Computed values

rock-salt AgBr in Fm-3m | r2SCAN+rVV10 | K_0 50 GPa [measured: bulk modulus 40.7 GPa (298 K, adiabatic)]